When a surface Si atom (bonded to 4 Ni, and to N of the adsorbate; 0.1 Å above the adsorbate-free surface's top heavy atom) beside adsorbed atomic N on clean NiSi(010) (Pnma setting, b the shortest axis) (coverage = 0.89/nm2) is calculated with r2SCAN+rVV10 (remark: the thin slab distorts; the surface is metastable, as it has a lower form), the smallest bonded Si–Ni distance is 2.28 angstrom, the maximum Si–Ni bond length is 2.58 angstrom and the Si–N(ads) bond length is 1.73 angstrom.